We ran EAM (force field) on AgAl4 (P-6m2) (biaxially strained by +1% in the (11-20) plane) (remark: doubtful: it relaxed to a cell whose proportions differ from the given one's by over 8%) and found that its elastic strain energy is 1.379 meV/atom and its avg. in-plane stress (+ = tension) is 1.272 GPa.